Calculations on wurtzite GaN [P6_3mc] (under biaxial strain of +0.8% in the (10-10) plane) with PET-OMAD-S+D3(BJ) (machine-learned potential) yield a strain energy per atom of 1.680 meV per atom and a mean in-plane stress σ_∥ (positive = tensile) of 2.962 GPa. With PBEsol, we obtain for Al2Cu5Ni [R-3m] (under biaxial strain of -2% in the (11-20) plane) (remark: doubtful) a strain energy per atom of 10.16 meV per atom. Calculations on AlGaB2N4 [Amm2] (+2% strain along the [100] axis, no transverse cell relaxation) with SevenNet-l3i5+D3(BJ) (machine-learned potential) yield a strain energy per atom of 5.255 meV per atom and a uniaxial stress σ (positive in tension) of 9.927 GPa. With Tersoff (force field), we obtain for Ge5Si [Imm2] (under biaxial strain of +0.75% in the (001) plane) a strain energy per atom of 1.185 meV per atom and a mean in-plane stress σ_∥ (positive = tensile) of 1.131 GPa. Calculations on Sn2GeSi5 [Cm] (+2% uniaxial strain along [100]) with GFN1-xTB (tight binding) yield a strain energy per atom of 2.469 meV per atom and a uniaxial stress σ (positive in tension) of 1.645 GPa. Calculations on TaTiSiGe [Pmmm] (-1% [100] uniaxial strain) with PET-OMAD-S (machine-learned potential) yield a strain energy per atom of 0.568 meV per atom and a uniaxial stress σ (positive in tension) of -1.179 GPa. Calculations on In2S3 [R-3m] (under biaxial strain of +1.5% in the (0001) plane) with r2SCAN+rVV10 yield a strain energy per atom of 4.620 meV per atom and a mean in-plane stress σ_∥ (positive = tensile) of 2.208 GPa. Calculations on MoWS2Se2 [P3m1] (-2% [11-20] uniaxial strain) with PET-OMat-S+D3(BJ) (machine-learned potential) yield a strain energy per atom of 4.620 meV per atom and a uniaxial stress σ (positive in tension) of -4.069 GPa. Calculations on Si2GeO6 [C222] (under biaxial strain of -1% in the (001) plane) with r2SCAN yield a strain energy per atom of 1.269 meV per atom and a mean in-plane stress σ_∥ (positive = tensile) of -1.268 GPa. With PBEsol+D3, we obtain for PbGeO3 [Pm-3m] (+2% strain along the [001] axis, no transverse cell relaxation) a strain energy per atom of 3.835 meV per atom and a uniaxial stress σ (positive in tension) of 5.628 GPa. Calculations on SnSi5C6 [P3m1] (-3.6% biaxial strain in the (10-10) plane, other dimensions held) with MACE-MPA-0 (machine-learned potential) yield a strain energy per atom of 49.79 meV per atom and a mean in-plane stress σ_∥ (positive = tensile) of -21.09 GPa. Calculations on TiNbTaN3 [P-6m2] (+2% [11-20] uniaxial strain) with PET-OMat-S (machine-learned potential) yield a strain energy per atom of 5.712 meV per atom and a uniaxial stress σ (positive in tension) of 8.582 GPa. With PET-MAD-S 1.6 (machine-learned potential), we obtain for a free-standing 2D crystal of MoW2S6 (uniaxially strained in-plane by +0.8%, normal to a shortest lattice vector) a strain energy per atom of 0.785 meV per atom and a σ_2D (uniaxial, tensile positive) of 1.055 N/m. Calculations on rock-salt InN (under biaxial strain of +1.6% in the (001) plane) with GFN1-xTB (tight binding) yield a strain energy per atom of 7.314 meV per atom and a mean in-plane stress σ_∥ (positive = tensile) of 4.690 GPa. Calculations on Zn3S2Te [P3m1] (under biaxial strain of -1% in the (0001) plane) with PET-OMAD-S (machine-learned potential) yield a strain energy per atom of 1.826 meV per atom and a mean in-plane stress σ_∥ (positive = tensile) of -1.353 GPa. Calculations on WSSe [P-3m1] (+2.4% uniaxial strain along [1-100]) with optB88-vdW yield a strain energy per atom of 6.392 meV per atom and a uniaxial stress σ (positive in tension) of 4.156 GPa. With PET-OMAD-S (machine-learned potential), we obtain for CdZnSn2O6 [R3] (-0.5% uniaxial strain along [11-20]) a strain energy per atom of 0.157 meV per atom and a uniaxial stress σ (positive in tension) of -0.825 GPa. With LDA, we obtain for Ga4TeSe2S [P3m1] (under biaxial strain of -1.5% in the (0001) plane) a strain energy per atom of 3.924 meV per atom and a mean in-plane stress σ_∥ (positive = tensile) of -1.772 GPa. Calculations on a free-standing 2D crystal of SnSiS2Se2 (in-plane strain: +6%, biaxial) with LDA yield a strain energy per atom of 76.60 meV per atom and an avg. in-plane σ_2D (tension > 0) of 4.805 N/m. Calculations on NaHZnP2O7 [P-1] (+1.5% uniaxial strain along [100]) with PBE yield a strain energy per atom of 0.393 meV per atom and a uniaxial stress σ (positive in tension) of 0.806 GPa. With MACE-MPA-0 (machine-learned potential), we obtain for PtPdSi2 [Pmn21] (+2.4% biaxial strain in the (100) plane, other dimensions held) a strain energy per atom of 18.57 meV per atom and a mean in-plane stress σ_∥ (positive = tensile) of 7.676 GPa. With r2SCAN, we obtain for AlGaIn2Se6 [R3] (+3% [0001] uniaxial strain) a strain energy per atom of 6.181 meV per atom and a uniaxial stress σ (positive in tension) of 2.869 GPa. With SevenNet-0 (machine-learned potential), we obtain for InNi2Sb [Pmn2_1] (+1.8% shear, axes [001] and [010]) a strain energy per atom of 0.364 meV per atom and a shear stress σ_s of 0.393 GPa. Calculations on a sheet of Sb2SeTe2 (+1% biaxial strain in its plane) with revPBE yield a strain energy per atom of 1.030 meV per atom and an avg. in-plane σ_2D (tension > 0) of 0.744 N/m. Calculations on Ca2HgSb [Fm-3m] (+2% biaxial strain in the (111) plane) with PET-OMat-S (machine-learned potential) yield a strain energy per atom of 4.134 meV per atom and a mean in-plane stress σ_∥ (positive = tensile) of 1.147 GPa. With SevenNet-l3i5 (machine-learned potential), we obtain for InCo2Zr2 [P4/mbm] (-3% [100] uniaxial strain) a strain energy per atom of 2.954 meV per atom and a uniaxial stress σ (positive in tension) of -1.811 GPa. With PET-MAD-S 1.6 (machine-learned potential), we obtain for a free-standing 2D crystal of WTaS4 (in-plane strain: +3%, biaxial) a strain energy per atom of 24.93 meV per atom and an avg. in-plane σ_2D (tension > 0) of 4.067 N/m. Calculations on ZrHfO4 [P2_1/m] (under biaxial strain of +1.6% in the (001) plane) with PBEsol yield a strain energy per atom of 4.633 meV per atom and a mean in-plane stress σ_∥ (positive = tensile) of 4.427 GPa. With SevenNet-0 (machine-learned potential), we obtain for WCd2ZnN4 [Pc] (+1.5% equibiaxial strain in (001), other strain components zero) a strain energy per atom of 4.154 meV per atom and a mean in-plane stress σ_∥ (positive = tensile) of 2.896 GPa. With PBEsol, we obtain for Al2GaN3 [P3m1] (under biaxial strain of +1% in the (11-20) plane) a strain energy per atom of 2.821 meV per atom and a mean in-plane stress σ_∥ (positive = tensile) of 4.279 GPa. With rigid-ion Morse (force field), we obtain for Sc2TiSiO7 [Cm] (-3.6% biaxial strain in the (001) plane) a strain energy per atom of 21.70 meV per atom and a mean in-plane stress σ_∥ (positive = tensile) of -8.321 GPa. Calculations on Ga3In3S2Se4 [Cm] (-2.25% equibiaxial strain in (001), other strain components zero) with SevenNet-0+D3(BJ) (machine-learned potential) yield a strain energy per atom of 6.436 meV per atom and a mean in-plane stress σ_∥ (positive = tensile) of -1.897 GPa.